DFT results

the titanium–yttrium neutral-atom pair in isolation (lowest-energy electronic solution found, head-on encounter, energy as E<sub>CM</sub>) was studied in scalar-relativistic Hartree-Fock (remark: not checked against measurements), where its minimum internuclear distance at a collision energy of 3 eV equals 2.065 Å, its minimum internuclear distance at a collision energy of 10 eV equals 1.670 Å, its minimum internuclear distance at a collision energy of 30 eV equals 1.364 Å, its minimum internuclear distance at a collision energy of 100 eV equals 1.063 Å, its minimum internuclear distance at a collision energy of 300 eV equals 0.815 Å and its minimum internuclear distance at a collision energy of 1000 eV equals 0.571 Å.
The etch step (*N)2SiF2 + HF(g) → (*N)SiF3 + *NH (HF breaking the Si-N back bond; once the site has reacted with 1 HF) on Si<sub>3</sub>N<sub>4</sub> (amorphous, surface F: 4.3 nm⁻², surface NH: 4.3 nm⁻²) (Si site, starting coordination 2 F (1.58, 1.58 Å) + 2 N (1.72, 1.74 Å), rupture of the 1.72 Å bond, lateral cell area 1.16 nm²) was studied in HSE06-D3(BJ)//r2SCAN+rVV10 (remark: not checked against measurements; one patch of a glass that a learned potential made; one site of one small amorphous model; the surface is metastable, as it has a lower form), where its initial-state adsorption energy E<sub>ad</sub> (negative for binding) equals -0.39 eV and its reaction energy E<sub>rxn</sub> of product formation at the best site located, referenced to infinitely separated reactants equals -1.38 eV.
Pd<sub>3</sub>CaO<sub>4</sub> (Pm-3n) (at the r2SCAN equilibrium geometry) was studied in r2SCAN + SOC (remark: it has a gap, or nearly one, in some functional, so may be no metal), where its v<sub>F</sub> (Fermi-surface average) equals 1.85 ×10⁵ m/s.
A Ga atom (bonded to 5 O; 3.97 Å from the defect) at interstitial H (charge -1; as a hydroxyl; nearest metals Zn at 2.1 Å, In at 2.4 Å, Zn at 2.5 Å, Zn at 2.6 Å and Zn at 2.9 Å) in amorphous In-Ga-Zn oxide (In:Ga:Zn = 5:1:6) was studied in LAK on r2SCAN geometries (remark: such values missed their lab check; a learned potential made the glass; the structure isn't a minimum in HSE06; it may ionize in a larger cell; metals trap two of the electrons, and in HSE06 such forms are almost never as stable as charge +1; includes a lasting rearrangement of the glass), where its ⁷¹Ga quadrupole coupling constant (C_Q) equals 10.2 MHz.
Within ωB97M-V//ωB97X-D3(BJ), the gas-phase dissociation TiF4(NMe3)⁻ → TiF3(NMe3) + F⁻ (remark: not checked against measurements) is found to have a dissociation energy at 0 K of 3.20 eV.
The reaction Cl* + H* → HCl(g) (recombinative desorption) at the two atoms of one dimer (Si-Cl and Si-H) on Si(001)-2×1 surface with a single subsurface C atom beneath the reactive site, otherwise clean (cell cross-section 2.36 nm² parallel to the surface) was studied in RPBE//r2SCAN+rVV10 (remark: not checked against measurements), where its E<sub>rxn</sub> to fully separated products equals 2.47 eV.
platinum (Fm-3m) was studied in GGA-PBEsol, where its energy of cohesion equals 6.41 eV atom⁻¹. Experimentally, it has a cohesive energy of 5.84 eV per atom (0 K).
Within ωB97M-V/SMD//B3LYP-D4, the aqueous SiH<sub>3</sub>-F + OH⁻ reaction (Si-F bond broken) (3 additional explicit water molecules, 1 M etchant, associative mechanism) (remark: this method missed its lab check) is found to have a complexation free energy at 25 °C (reactant complex minus separated reactants) of 30.9 kJ mol⁻¹, a Gibbs free energy change for forming the intermediate adduct from the separated reactants at 25 °C of -22.4 kJ mol⁻¹, a ΔG<sub>TS2</sub> relative to the free reactants (Si-F breaking, T = 25 °C) of -11.7 kJ mol⁻¹ and a G<sub>rel</sub> of the product complex (25 °C, reference: infinitely separated reactants) of -32.4 kJ mol⁻¹.
Within HSE06, monoclinic HfO<sub>2</sub> of space group P21/c doped with Al (6.25% of cation sites) and Ti (3.12% of cation sites), compensated by vacancies on 1.56% of O sites (fully relaxed, single Hf<sub>29</sub>Al<sub>2</sub>TiO<sub>63</sub> SQS) (remark: not checked against measurements) is found to have a calculated energy band gap (counting any defect levels) of 5.07 eV.
Be-doped layered hexagonal ZnO (4.17% of cation sites, layers held flat) (fully relaxed, single Zn<sub>46</sub>Be<sub>2</sub>O<sub>48</sub> SQS) was studied in GGA-PBEsol (remark: not checked against measurements), where its lattice constant a equals 3.374 Å and its lattice parameter c equals 4.520 Å.
the reaction SiH<sub>4</sub>* + F* → SiH<sub>3</sub>* + HF* on Mo(110) precovered with 7.1 F per nm² (1.12 nm² of surface per periodic cell) was studied in optB88-vdW//rev-vdW-DF2 (remark: not checked against measurements; the layer rearranges into a higher form than its reference, and a lower one may exist; an adsorbed state may be short-lived; it may split as it lands), where its Δ<sub>r</sub>E for separately adsorbed species equals 0.92 eV.
A Ga atom (bonded to 4 O; 3.38 Å from the defect) at an O vacancy holding two H (charge 0; as two H on metals; the missing O was bonded to 2 In, 1 Ga and 1 Zn; nearest metals In at 1.8 Å, Ga at 2.1 Å, Zn at 2.4 Å, In at 2.4 Å and In at 3.4 Å) in amorphous In-Ga-Zn oxide (In:Ga:Zn = 2:3:1) was studied in r²SCAN (remark: not checked against measurements; a learned potential made the glass; with the core hole its sign may differ), where its initial-state Ga 1s binding energy relative to the average for gallium in the defect-free film equals -0.16 eV and its initial-state Ga 1s core-level binding energy shift relative to the same atom in the defect-free structure equals -0.04 eV.